Calculated properties

glassy GeS2, reaction S-S + HCl → S-Cl + H-S of one molecule with one S-S bond, at one 2.06 Å bond picked as typical, with the attacked S bonded to 1 S and 1 Ge, and the leaving S to 1 S and 1 Ge at an angle of 95° to the bond, in the product by r²SCAN+rVV10 (remark: a learned potential made the glass) => distance from the attacked S to the leaving S 4.24 Å, distance from the attacked S to the molecule's Cl 2.03 Å, distance from the molecule's Cl to the transferred H 2.24 Å, distance from the leaving S to the transferred H 1.35 Å